LAK ΔSCF on r²SCAN geometries predicts that a Ga atom (with a share of the trapped electrons; neighbours O at 1.93, 1.94, 2.07 and 2.31 Å; nearest metal Ga at 2.49 Å; 4.91 Å from the defect) at an O vacancy holding one H (charge -1; as H on metal; the missing O was bonded to 2 Ga and 1 Zn; nearest metals Ga at 1.9 Å, Zn at 2.1 Å, Ga at 2.7 Å, Ga at 3.1 Å and Zn at 3.4 Å) in amorphous InGaZnO4 (a-InGaZnO4) (remark: not checked against measurements; a learned potential made the glass; it may ionize in a larger cell; metals trap two of the electrons, and in HSE06 such forms are almost never as stable as charge +1; without the cell's charged background, about 0.2 eV higher per unit of positive charge) has a core-level Ga 2p binding-energy shift (relative to its element's mean in the defect-free film) of -0.85 eV.